Task: estimate the DFT-HSE06 result for a Sn dopant on a Hf site next to a Sn dopant on a Hf site in baddeleyite-type hafnium dioxide (charge -1, spin 1/2, about C1 symmetry, nucleus: Hf with 7 O at 2.06 to 2.24 Å, 4.0 Å from the atom with the most spin) (remark: this charge is never the stable one; the isotropic part lacks core polarization).
Answer: principal component of A(¹⁷⁷Hf) with the smallest absolute value 8.01 MHz, principal component of A(¹⁷⁷Hf) with the second-largest magnitude 8.35 MHz and largest-magnitude principal value of the ¹⁷⁷Hf hyperfine tensor 10.9 MHz